Simulation summary

an adlayer of atomic P on Al/Ru-terminated RuAl(110), 1.01 nm² cell by optB88-vdW//rev-vdW-DF2 (remark: not checked against measurements) -> ΔEf per adsorbate at 13.8 nm^-2 vs. PH₃(g) and H₂(g), mean -1.03 eV, ΔEf per adsorbate at 15.8 nm^-2 vs. PH₃(g) and H₂(g), mean -0.82 eV